DFT results

Within PBE0-D3(BJ) on r²SCAN+rVV10 geometries, the reaction Si-C + CH3OH → Si-OCH3 + H-C of one molecule with one Si-C bond in hydrogenated a-SiCN containing 39 atom % H (Si$_{36}$N$_{22}$C$_{28}$H$_{54}$ supercell) (search over bonds of this kind, lowest result) (remark: barely checked against measurements; the glass is a bond-switching model; probably about 0.2 eV too low, to judge by coupled cluster on molecules) is found to have a transition-state energy (relative to the free gas and the empty glass) of 0.40 eV.
Within r²SCAN+rVV10, the reaction [C4H9S]* + Hf(NMe2)4 → NMe2* + [C4H9S]Hf(NMe2)3 (Hf(NMe2)4 = tetrakis(dimethylamido)hafnium) at a full inhibitor layer of butanethiol (bound by BuSH + OH* → C4H9S* + H2O; 5.2 per nm²), less one molecule per cell, on a-InGaZnO$_{4}$ with an OH site density of 6.9 sites/nm² (surface cell area 1.16 nm²) (remark: not checked against measurements; from a constrained structure, not a true saddle; one patch of a glass that a learned potential made; the slab has a lower form) is found to have a transition-state energy (relative to the separated reactants) of 0.88 eV and an activation barrier (from the adsorbed state) of 1.54 eV.
The reaction O-[C3H9Si]* + AlEt3 → O-AlEt2* + [C3H9Si]Et (AlEt3 = triethylaluminium) at a full inhibitor layer of (dimethylamino)trimethylsilane (bound by SiMe3(NMe2) + H* → SiC3H9* + C2H7N; 2.8 per nm²) on amorphous SiO2 with 4.1 OH per nm² (1.45 nm² cell) was studied in optB88-vdW//r²SCAN+rVV10 (remark: not checked against measurements; one patch of a glass that a learned potential made; the slab has a lower form), where its transition-state energy (relative to the separated reactants) equals 1.05 eV, its activation barrier (from the adsorbed state) equals 1.92 eV, its reaction energy (from the separated reactants to the adsorbed products) equals -2.02 eV and its reaction energy (from the separated reactants to the separated products) equals -1.29 eV.
Within optB88-vdW//r²SCAN+rVV10, the reaction Mo(CO)6 → Mo(CO)5* + CO* at a full inhibitor layer of 1-hexyne (bound by BuCCH → C6H9* + ½ H2; 5.4 per nm²), less one molecule per cell, on bare (110) face of tungsten (surface cell area 1.48 nm²) (remark: not checked against measurements; a structure isn't fully relaxed; other bonds change too; the top may be a constrained point on the way into the layer; the true top may be higher) is found to have a transition-state energy (relative to the separated reactants) of 1.78 eV and a shift of the transition-state energy by the inhibitor (inhibited less uninhibited surface, each at its best site) of 6.28 eV.
Within rev-vdW-DF2//r²SCAN+rVV10, the reaction N-H* + MoOF4 → N-MoF4(OH)* on amorphous Si$_{3}$N$_{4}$ with 4.3 NH$_{2}$ and 4.3 NH per 100 Å² of surface (surface cell area 1.16 nm²) (remark: r2SCAN+rVV10 missed its lab check on barriers; a higher saddle may lie on the way; its edge-sharing tetrahedra may be unusually reactive; one patch of a glass that a learned potential made; the saddle may be that of another motion; the slab has a lower form) is found to have a transition-state energy (relative to the separated reactants) of -0.10 eV.
Within rev-vdW-DF2//r²SCAN+rVV10, the reaction O-H* + RuO4 → O-RuO3(OH)* on Cu$_{2}$O(100) with 5.6 bridging OH per 100 Å² (model for the native oxide on copper) (surface cell area 1.43 nm²) (remark: r2SCAN+rVV10 missed its lab check on barriers; a lower path may exist; a structure isn't fully relaxed; its electronic state is in doubt; the path was followed in a higher electronic state) is found to have a transition-state energy (relative to the separated reactants) of -0.56 eV.
The reaction O-H* + MoO2Cl2 → O-MoO2Cl* + HCl at a full inhibitor layer of trimethoxy(propyl)silane (bound by Si(nPr)(OMe)3 + H* → SiC5H13O2* + CH4O; 2.5 per nm²) on a-HfO$_{2}$ with an OH site density of 6.7 sites/nm² (surface cell area 1.19 nm²) was studied in HSE06-D3(BJ)//r²SCAN+rVV10 (remark: not checked against measurements; from a constrained structure, not a true saddle; one patch of a glass that a learned potential made), where its transition-state energy (relative to the separated reactants) equals 0.62 eV, its activation barrier (from the adsorbed state) equals 1.12 eV and its shift of the transition-state energy by the inhibitor (inhibited less uninhibited surface, each at its best site) equals 1.78 eV.
The reaction Si-N + CH3OH → Si-OCH3 + H-N of one molecule with one Si-N bond in SiN:H (amorphous, H content 20 at.%, model Si$_{44}$N$_{62}$H$_{26}$) (at one representative 1.76 Å Si–N bond, attacked Si coordinated by 4 N, leaving N by 1 H and 2 Si at 103° and 121° to that bond) was studied in PBE0-D3(BJ) on r²SCAN+rVV10 geometries (remark: barely checked against measurements; the glass is a bond-switching model; probably about 0.2 eV too low, to judge by coupled cluster on molecules; the attacked bond doesn't fully break), where its transition-state energy (relative to the free gas and the empty glass) equals 2.49 eV.
The reaction Si-C + HF → Si-F + H-C of one molecule with one Si-C bond in a-SiC:H with 42 at.% H (modeled as Si$_{40}$C$_{44}$H$_{60}$) (search over bonds of this kind, lowest result) was studied in r²SCAN+rVV10 (remark: barely checked against measurements; the glass is a bond-switching model; probably about 0.2 eV too low, to judge by coupled cluster on molecules), where its transition-state energy (relative to the free gas and the empty glass) equals 0.51 eV.
Within r²SCAN+rVV10, the reaction Ru(EtCp)2 → C14H17Ru* + H* (by C-H scission, on the surface's metal atoms; Ru(EtCp)2 = bis(ethylcyclopentadienyl)ruthenium) at a full inhibitor layer of benzotriazole (bound by benzotriazole → C6H4N3* + ½ H2; 5.0 per nm²), less one molecule per cell, on bare TiN(100) (1.78 nm² cell) (remark: not checked against measurements; from a constrained structure, not a true saddle) is found to have a transition-state energy (relative to the separated reactants) of 3.02 eV, an activation barrier (from the adsorbed state) of 3.70 eV and a shift of the transition-state energy by the inhibitor (inhibited less uninhibited surface, each at its best site) of 2.69 eV.
Within optB88-vdW//r²SCAN+rVV10, the reaction [C5H14NSi]* + HfCl4 → Cl* + [C5H14NSi]HfCl3* at a full inhibitor layer of (dimethylamino)trimethylsilane (bound by SiMe3(NMe2) → SiC5H14N* + ½ H2; 1.8 per nm²) on bare (111) face of platinum (surface cell area 1.67 nm²) (remark: not checked against measurements; the top may be a constrained point on the way into the layer) is found to have a transition-state energy (relative to the separated reactants) of -0.27 eV.
The reaction Si-O + HF → Si-F + H-O of one molecule with one Si-O bond in a-Al$_{2}$SiO$_{5}$ (search over bonds of this kind, lowest result) was studied in rev-vdW-DF2 on r²SCAN+rVV10 geometries (remark: barely checked against measurements; a learned potential made the glass; probably about 0.2 eV too low, to judge by coupled cluster on molecules; the search is unsure in glasses with a metal; the molecule may have easier ways to react; the attacked bond doesn't fully break), where its transition-state energy (relative to the free gas and the empty glass) equals -0.09 eV.
The reaction Si-CH3 + H2S → Si-SH + CH4 of one molecule with one Si-CH3 bond in OSG network (SiCOH) of composition Si$_{27}$C$_{18}$O$_{45}$H$_{54}$ with 1.5 silicon atoms per CH3 group (attack at the Si of one SiO3C1 unit, 1.84 Å bond taken as typical, leaving C attached to 3 H and 1 Si at 111°, 111° and 111° to this bond) was studied in PBE0-D3(BJ) on r²SCAN+rVV10 geometries (remark: barely checked against measurements; the glass is a bond-switching model; probably about 0.2 eV too low, to judge by coupled cluster on molecules), where its transition-state energy (relative to the free gas and the empty glass) equals 2.29 eV and its activation barrier (from the molecule's lowest state beside the bond) equals 2.42 eV.
Within r²SCAN+rVV10, the reaction Ru(tmm)(CO)3 → Ru(tmm)(CO)2* + CO* (Ru(tmm)(CO)3 = tricarbonyl(trimethylenemethane)ruthenium) at a full inhibitor layer of trimethylamine (bound by NMe3 → C3H8N* + ½ H2; 3.2 per nm²), less one molecule per cell, on bare Ru(0001) (1.57 nm² cell) (remark: not checked against measurements; the inhibitors move aside, over an unknown barrier; the top may be a constrained point on the way into the layer) is found to have a transition-state energy (relative to the separated reactants) of -0.17 eV and a shift of the transition-state energy by the inhibitor (inhibited less uninhibited surface, each at its best site) of 3.76 eV.
The reaction O-H* + HfCl4 → O-HfCl3* + HCl at a full inhibitor layer of bis(dimethylamino)dimethylsilane (bound by SiMe2(NMe2)2 + H* → SiC4H12N* + C2H7N; 3.1 per nm²), less one molecule per cell, on a-Ta$_{2}$O$_{5}$ with an OH site density of 4.7 sites/nm² (surface cell area 1.27 nm²) was studied in HSE06-D3(BJ)//r²SCAN+rVV10 (remark: not checked against measurements; one patch of a glass that a learned potential made; other bonds change too; the slab has a lower form), where its transition-state energy (relative to the separated reactants) equals -0.37 eV, its shift of the transition-state energy by the inhibitor (inhibited less uninhibited surface, each at its best site) equals 1.18 eV and its reaction energy (from the separated reactants to the separated products) equals -0.40 eV.
Within r²SCAN+rVV10, the reaction MoO2Cl2 → MoO2Cl* + Cl* at a full inhibitor layer of acetic acid (bound by AcOH → C2H3O2* + ½ H2; 6.7 per nm²), less one molecule per cell, on bare (111) face of copper (surface cell area 1.48 nm²) (remark: not checked against measurements; from a constrained structure, not a true saddle; the inhibitors move aside, over an unknown barrier; the top may be a constrained point on the way into the layer) is found to have a transition-state energy (relative to the separated reactants) of -0.99 eV and a shift of the transition-state energy by the inhibitor (inhibited less uninhibited surface, each at its best site) of 0.38 eV.
Within rev-vdW-DF2//r²SCAN+rVV10, the reaction MoO2Cl2 → MoO2Cl* + Cl* at a full inhibitor layer of acetylacetone (enol) (bound by Hacac → C5H7O2* + ½ H2; 3.3 per nm²), less one molecule per cell, on bare (110) face of molybdenum (surface cell area 1.54 nm²) (remark: not checked against measurements; from a constrained structure, not a true saddle; its electronic state is in doubt) is found to have a transition-state energy (relative to the separated reactants) of -2.19 eV and an activation barrier (from the adsorbed state) of 0.62 eV.
Within rev-vdW-DF2//r²SCAN+rVV10, the reaction Ru(EtCp)2 → Ru(EtCp)* + EtCp* (Ru(EtCp)2 = bis(ethylcyclopentadienyl)ruthenium) at a full inhibitor layer of aniline (bound by aniline → C6H6N* + ½ H2; 2.0 per nm²) on bare (0001) face of cobalt (surface cell area 1.47 nm²) (remark: not checked against measurements; from a constrained structure, not a true saddle; the inhibitors move aside, over an unknown barrier) is found to have a transition-state energy (relative to the separated reactants) of 1.17 eV, an activation barrier (from the adsorbed state) of 2.17 eV and a shift of the transition-state energy by the inhibitor (inhibited less uninhibited surface, each at its best site) of 1.56 eV.
Within rev-vdW-DF2 on r²SCAN+rVV10 geometries, the reaction Si-O + H2O → Si-OH + H-O of one molecule with one Si-O bond in a-Hf$_{2}$Si$_{2}$O$_{5}$N$_{2}$ (breaking one 1.62 Å bond picked so that both TS and product lie low in energy, where the target Si bonds to 3 O and 1 N and the outgoing O has 2 bonds to Si meeting at 132°) (remark: barely checked against measurements; a learned potential made the glass; other bonds change too; probably about 0.2 eV too low, to judge by coupled cluster on molecules; the search is unsure in glasses with a metal; includes a lasting rearrangement of the glass) is found to have a transition-state energy (relative to the free gas and the empty glass) of 0.37 eV.
Within r²SCAN+rVV10, the reaction P-O + H2O → P-OH + H-O of one molecule with one P-O bond in B- and P-doped silica glass with B:P:Si = 3:2:14 (simulated as Si$_{28}$B$_{6}$P$_{4}$O$_{75}$) (P–O scission at a site chosen as representative, 1.56 Å bond, target P bound to 4 O, leaving-group O shared by 1 P and 1 Si with a bridging angle of 151°) (remark: barely checked against measurements; the glass is a bond-switching model; other bonds change too; probably about 0.2 eV too low, to judge by coupled cluster on molecules; the highest of 2 saddles; the H passes by way of another atom; a higher saddle may lie on the way) is found to have a transition-state energy (relative to the free gas and the empty glass) of 1.19 eV.
Within r²SCAN+rVV10, the reaction Si-O + HF → Si-F + H-O of one molecule with one Si-O bond in fluorinated silicate glass (SiOF) containing 7 at.% F (Si$_{36}$F$_{8}$O$_{68}$ cell) (avg. over 3 typical bond sites) (remark: barely checked against measurements; the glass is a bond-switching model; probably about 0.2 eV too low, to judge by coupled cluster on molecules) is found to have a transition-state energy (relative to the free gas and the empty glass) of 0.95 eV and an activation barrier (from the molecule's lowest state beside the bond) of 1.24 eV.
Within r²SCAN+rVV10, the reaction O-H* + MoO2Cl2 → O-MoO2Cl* + HCl at a full inhibitor layer of acetylacetone (enol) (bound by Hacac + OH* → C5H7O2* + H2O; 2.0 per nm²), less one molecule per cell, on amorphous TiO2 with 4.1 OH per nm² (1.46 nm² cell) (remark: not checked against measurements; from a constrained structure, not a true saddle; one patch of a glass that a learned potential made) is found to have a transition-state energy (relative to the separated reactants) of -0.41 eV, an activation barrier (from the adsorbed state) of 0.72 eV and a shift of the transition-state energy by the inhibitor (inhibited less uninhibited surface, each at its best site) of 0.46 eV.
The reaction Si-O + H2O → Si-OH + H-O of one molecule with one Si-O bond in a-HfSiO$_{4}$ (attack at the Si of one SiO4 unit, 1.62 Å bond taken as typical, leaving O shared by 2 Si with a bridging angle of 140°) was studied in r²SCAN+rVV10 (remark: barely checked against measurements; a learned potential made the glass; probably about 0.2 eV too low, to judge by coupled cluster on molecules; the search is unsure in glasses with a metal; the highest of 2 saddles), where its transition-state energy (relative to the free gas and the empty glass) equals 1.46 eV.
The reaction Al-O + NH3 → Al-NH2 + H-O of one molecule with one Al-O bond in a-Al$_{2}$O$_{3}$ (scission of a representative 1.82 Å bond, with 5 O around the attacked aluminum and 3 Al around the leaving oxygen, whose other bonds lie 118° and 132° from it) was studied in r²SCAN on r²SCAN+rVV10 geometries (remark: barely checked against measurements; a learned potential made the glass; other bonds change too; probably about 0.2 eV too low, to judge by coupled cluster on molecules; the search is unsure in glasses with a metal; the attacked bond doesn't fully break), where its transition-state energy (relative to the free gas and the empty glass) equals 2.78 eV.
Within r²SCAN+rVV10, the etch step (*Si)2SiBr2 + Br(g) → (*Si)SiBr3 + *Si• (Br• breaking the Si-Si back bond; once the site has reacted with 1 HBr) on Si(111), with one H on each top Si atom (1.15 nm² cell) (remark: this method missed its lab check on barriers; its electronic state is in doubt; semilocal DFT tends to lower or remove radicals' barriers; the path was followed in a higher electronic state; the saddle covers only a later part of the step; without the halogen atom's spin-orbit coupling) is found to have a transition-state energy (relative to the separated reactants) of -0.79 eV.
Within rev-vdW-DF2 on r²SCAN+rVV10 geometries, the reaction Si-O + HF → Si-F + H-O of one molecule with one Si-O bond in OSG network (SiCOH) of composition Si$_{32}$C$_{16}$O$_{48}$H$_{32}$ whose bridging units are 25% CH$_{2}$ (one site picked for a low-lying product, d(Si–O) = 1.62 Å, ∠Si–O–Si = 162°, attacked Si bound to 4 O, leaving O to 2 Si) (remark: barely checked against measurements; the glass is a bond-switching model; probably about 0.2 eV too low, to judge by coupled cluster on molecules) is found to have a transition-state energy (relative to the free gas and the empty glass) of 0.57 eV and an activation barrier (from the molecule's lowest state beside the bond) of 0.88 eV.
The reaction [C4H8O]H* + Hf(NMe2)4 → [C4H8O]Hf(NMe2)3* + HNMe2 (Hf(NMe2)4 = tetrakis(dimethylamido)hafnium) at a full inhibitor layer of butanal (bound by butanal + H* → C4H9O*; 3.0 per nm²) on hydroxylated monoclinic ZrO2(-111), with 4.5 bridging OH per nm² (1.33 nm² cell) was studied in rev-vdW-DF2//r²SCAN+rVV10 (remark: not checked against measurements; the top may be a constrained point on the way into the layer), where its transition-state energy (relative to the separated reactants) equals 0.26 eV.